DFT results

## β-ZrSi in Cmcm, No. 63
rev-vdW-DF2 results
energy of a Pnma structure above this one: 0.001 eV/atom

## NiP in Pbca, No. 61
rev-vdW-DF2 results
energy of a Pnma structure above this one: 0.007 eV/atom
energy of a Cmc21 structure above this one: 0.005 eV/atom